With DFT-r2SCAN, we obtain for Ga substituting for Ge in Ti3Ge (Pm-3n) (1 in 8) a near-Fermi-level density of states (DOS, window half-width ≈ 0.4 eV) of 1.320 states/eV per atom.

Calculations on RbCdSbBr₂Cl₄ (C2, No. 5) with PET-OMat-S (machine-learned potential) yield an isotropic shear modulus μ (Hill approximation) of 4.47 GPa, a VRH Young's modulus of 11.96 GPa, a maximum zone-centre vibrational frequency of the computational cell of 222.2 cm⁻¹, an energy relative to the composition-weighted average of RbCdSbCl₆ and RbCdSbBr₆ in their P312 forms of -0.323 meV atom⁻¹, a Hill-averaged Poisson ratio of 0.336 and a polycrystalline longitudinal sound velocity of 2.389 km/s.

With DFT-PBEsol, we obtain for the (100) surface of Ni-Sn compound Ni₅Sn (Cmmm, No. 65) (5.5 Å slab) a near-Fermi-level density of states (DOS, window half-width ≈ 0.2 eV) of 1.503 states/eV per atom, a spin polarization near the Fermi level of -50.07 % and a highest spin magnetic moment among all atomic sites of 0.420 μ_B.

Calculations on the (010) surface of Y₆Bi₅Te (yttrium bismuth telluride) (C2/m, No. 12) (19.8 Å slab) with DFT-HSE06 yield a calculated electronic band gap of 0.00 eV.

Calculations on the Sc-Ga compound Sc₅Ga₃ (C2/m, No. 12) with DFT-r2SCAN yield a lattice parameter a of 8.051 Å, a b-axis lattice constant of 13.94 Å and a c of 5.956 Å.

With r²SCAN+D3(BJ)-ATM, we obtain for the neutral cesium vacancy in Cs₂Ag₂HfSe₄ (cesium silver hafnium selenide) (C222, No. 21) (pure-element reservoirs, 36-atom supercell) (remark: doubtful: it includes the strain energy of another functional's geometry) a formation energy of 3.65 eV.

Calculations on Sb substituting for Se (2-fold site) in PtTeSe4 (C2/m) (1 in 24) with rVV10 yield a substitution energy E_sub of -0.15 eV.

With DFT-r2SCAN, we obtain for the (112̄0) surface of Ba-Ni-Cu compound BaNiCu₂ (R3̄m, No. 166) (4.2 Å slab) a work function of 3.37 eV.

Calculations on the (100) surface of SrCuGe (strontium copper germanide) (I4₁md, No. 109) (8.6 Å slab) with DFT-PBEsol yield a surface energy γ of 1.00 J/m2.

Calculations on Cs₄Mg₂SnSi (cesium magnesium tin silicide) (Amm2, No. 38) with PET-OMat-S (machine-learned potential) yield a transverse sound velocity vt of the polycrystalline aggregate of 1.154 km/s and a Debye temperature ΘD from the average sound velocity of 107.5 K.

With BEEF-vdW, we obtain for a zinc substitutional on gallium in β-AgGaO₂ (substituted fraction x = 1/8) (remark: doubtful) a net μ_spin per cell of 0.002 μ_B and a highest spin magnetic moment among all atomic sites of 0.002 μ_B.

Calculations on the (010) surface of InGa₃AlP₅ (indium gallium aluminum phosphide) (Cm, No. 8) (7.8 Å slab) with MS-B86bl yield an EA of 3.90 eV.